With r2SCAN, we obtain for interstitial O$_2$ in a-InGaZnO with In:Ga:Zn = 10:1:1 (adjacent to a void, where the 0 charge state is a spin-triplet O$_2$ molecule with one O coordinated to Zn at 2.49 Å and the other to no cation, E$_F$ at the conduction band edge, with respect to gaseous O$_2$) (remark: a learned potential made the glass; not checked against measurements, and a related check on crystals missed; without dispersion; one site in one model) a formation energy in charge state 0 of 0.60 eV.
With HSE06, we obtain for C interstitial migration in c-boron nitride (path: the lowest for long-range travel, charge 0) (remark: a rival form or path lies close; not checked against measurements) a lowest eigenvalue of the saddle-point elastic dipole tensor relative to the orientation-averaged ground state (positive for lattice expansion) of -14.6 eV, an intermediate principal component of the activation elastic dipole, saddle point minus orientation-averaged ground state (positive if it expands the crystal) of -8.9 eV and a ΔP$_{max}$, largest principal elastic dipole of the transition state after subtracting the orientation-averaged ground-state dipole (positive for dilatation of the crystal) of 21.7 eV.
With r2SCAN+rVV10, we obtain for baddeleyite-type (P21/c) Hf$_{0.5}$Zr$_{0.5}$O$_2$ with 12.5% V substitution and 3.12% charge-compensating vacancies, both as a share of cation sites (fully relaxed, single Zr$_{14}$Hf$_{13}$V$_4$O$_{64}$ SQS) a direction-averaged clamped-strain static permittivity of 20.6, a minimum principal value of the static relative permittivity tensor at fixed strain of 17.0, a middle principal static relative permittivity at fixed strain of 21.6 and a largest principal static dielectric constant at fixed strain of 23.1.
With rev-vdW-DF2, we obtain for the CH$_3$CH(CH$_3$)NCHCNC(CH$_2$)CH$_2$* + O* → CH$_3$CH(CH$_2$)NCHCNC(CH$_2$)CH$_2$* + OH* step on the (111) surface of Ni a C–H distance in the transition state, breaking bond of 1.52 Å, a d$_{TS}$(H-O), forming bond of 1.24 Å, a transition-state imaginary-mode wavenumber with immobile slab atoms, sign dropped of 1554 1/cm, a net atomic Bader charges summed over the adsorbate in the transition state of -1.78 e and an E$_{ZPE}$(TS) − E$_{ZPE}$(IS) of -0.20 eV.
Calculations on CaZnPb intermetallic (P6$_3$/mmc, #194) (cell and coordinates from the r²SCAN meta-GGA) with HSE06 + Boltzmann transport with a constant mean free path (remark: not checked against measurements) yield a three-axis average of the transverse orbital MR at a field-mean free path product of 100 T nm of 3.0 %, a three-axis average of the transverse orbital MR at a field-mean free path product of 1000 T nm of 140 %, an orbital Δρ/ρ (B ∥ I, three-axis average, Bℓ = 100 T nm) of 0.59 % and an orbital Δρ/ρ (B ∥ I, three-axis average, Bℓ = 1000 T nm) of 9.8 %.
With r2SCAN ΔSCF on r2SCAN+rVV10 geometries, we obtain for a Si atom (bonded to 3 H and N) of intact adsorbed SiH3(NMe2) on pristine RuAl(110) (coverage 1.00 × 10¹⁴ cm⁻²) (remark: not checked against measurements; at best metastable, as a reacted form is lower) a core-level Si 2p3/2 binding-energy shift (relative to Si bonded to 3 H and N in gaseous SiH3(NMe2), after adding the adsorbate-free surface's work function) of -0.74 eV, an initial-state part of the Si 2p3/2 shift (relative to Si bonded to 3 H and N in gaseous SiH3(NMe2), after adding the adsorbate-free surface's work function) of 1.46 eV and a final-state (screening) part of the Si 2p3/2 shift (relative to Si bonded to 3 H and N in gaseous SiH3(NMe2), after adding the adsorbate-free surface's work function) of -2.20 eV.
Calculations on the reaction MoH2Cp2* → MoH2(cyclo[CCHCHCHCH])(Cp)* + H* on Mo(110) precovered with 1.1 (Cp) per nm² (1.75 nm² cell) with r2SCAN+rVV10//rev-vdW-DF2 (remark: the same calculation in rev-vdW-DF2 missed its lab check on clean surfaces' barriers; the clean surface's value is doubtful) yield a transition-state destabilisation relative to the clean surface, both energies referenced to the gas (positive = less stable) of 0.31 eV.
With a mean-field microkinetic model on RPBE//rev-vdW-DF2 (worse than guessing on published processes), we obtain for thermal ALD of Ir on Ir(111) from Ir(MeCp)(cod), then HI, then H2 (doses: 10 Pa for 2 s then 100 Pa for 10 s then 100 Pa for 10 s, with 5 s purges, cod: 1,5-cyclooctadiene) (remark: this model missed its lab check; the model has no sink for the precursor's carbon, so any that stays limits growth; no growth of Ir; that may be false, as this functional puts deposition too far uphill) a net Ir growth per cycle at 100 °C of 0.00 atoms/nm², a net Ir growth per cycle at 200 °C of 0.00 atoms/nm², a net Ir growth per cycle at 300 °C of 0.00 atoms/nm² and a net Ir growth per cycle at 400 °C of 0.00 atoms/nm².
With DD-PBE0 on HSE06 geometries, we obtain for Cu on Zr's site in monoclinic ZrO2 (P21/c) (charge +1, spin 1, about C1 symmetry, nucleus: Cu with 4 O at 1.80 to 1.84 Å, part of the defect, 1.84 Å from the atom with the most spin) (remark: transition-metal guests' couplings missed their lab check; a lower, rearranged state exists) a ⁶³Cu isotropic hyperfine constant of -48.2 MHz and an axial hyperfine parameter b of copper-63 (A∥ = a$_{iso}$ + 2b) of 9.10 MHz.
Calculations on V$_2$CAs MAX phase (cell and coordinates from the r²SCAN meta-GGA) with HSE06 yield an average Fermi velocity of 5.06 ×10⁵ m/s.
Calculations on an O atom (bonded to 3 Ga; 2.12 Å from the defect) at interstitial H (charge -1; as a hydroxyl; nearest metals Ga at 2.3 Å, Ga at 2.5 Å, Ga at 2.6 Å, Ga at 2.9 Å and Ga at 3.2 Å) in non-crystalline Ga$_2$O$_3$ with LAK on r2SCAN geometries (remark: such values missed their lab check; a learned potential made the glass; metals trap two of the electrons, and in HSE06 such forms are almost never as stable as charge +1; includes a lasting rearrangement of the glass) yield a ¹⁷O NMR quadrupolar coupling parameter C_Q of 4.81 MHz.
Calculations on an N vacancy near the interface of Si3N4 on the polar faces of Al0.25Ga0.75N (1.8 Å into the amorphous Si3N4 from interface 2, the N face, (000-1), of Al0.25Ga0.75N against Si3N4, at a site bonded to 3 Si) with HSE06 (remark: one site in one model) yield a net spin magnetic moment in charge state +3 of 0.00 Bohr magnetons and a nearest Si–Si spacing across the vacancy for q = +3 of 4.65 Å.
Calculations on one CO molecule in amorphous SiO2 (at one cell's bottleneck, in a ring of 8 Si and 8 O atoms, centred 2.08 Å from the nearest atom of the undisturbed glass, closest contact O to O 2.57 Å) with transition-state theory on r2SCAN+rVV10 (remark: not checked against measurements; a learned potential made the glass; uncertain by an order of magnitude or more; a real film may be far more permeable) yield a log₁₀ gas permeability in mol·m/(m²·s·Pa), that cell, dilute limit, 25 °C of -30.5, a log₁₀ gas permeability in mol·m/(m²·s·Pa), that cell, dilute limit, 200 °C of -25.0, a log₁₀ gas permeability in mol·m/(m²·s·Pa), that cell, dilute limit, 400 °C of -22.1 and a log₁₀ gas permeability in mol·m/(m²·s·Pa), that cell, dilute limit, 900 °C of -19.1.
Calculations on the gas-phase reaction HCl + Si(OCH3)(OSiH3)3 → CH3OH + SiCl(OSiH3)3 (second reactant: a molecular model of a methoxy group; surface modeled: silica) with CCSD(T)//ωB97X-D3(BJ) (remark: not checked against measurements) yield an enthalpy change of the reaction at 298 K of 22.0 kJ/mol.
Calculations on a Mo interstitial defect in gallium nitride (spin magnetic moments of 0 and 1 μB in charge states +4 and +3, respectively, metastable in charge state +3) with HSE06 (remark: such energies were too low in their lab check) yield a vertical emission energy for radiative electron capture at charge state +4 of 1.19 eV, a vertical optical transition energy for electron ionization at q = +3 of 3.09 eV, an E$_{em}$ for hole capture at q = +3 (vertical, if radiative) of 0.12 eV and an E$_{opt}$ (vertical), hole photoionization to the valence band from charge +4 of 2.02 eV.
Calculations on the gas-phase dissociative electron attachment e⁻ + InMe3(CO) → InMe3⁻ + CO with PBE0-D3(BJ)//ωB97X-D3(BJ) (remark: not checked against measurements) yield a 0 K thermochemical limit for the reaction of -0.06 eV.